Pb2Sn3O8 [C2/m], at the lattice parameters of Ca2Sn3O8 | DFT-r2SCAN | bulk modulus B: 165 GPa
Hg2Cd3Se4Te [Imm2] | MACE-MPA-0 (machine-learned potential) | bulk modulus B: 38 GPa
Ca2HfSnPN3 [Pm] | MACE-MPA-0 (machine-learned potential) | bulk modulus B: 92 GPa
Co2PtFe8 [C2/m] | EAM (force field) | bulk modulus B: 202 GPa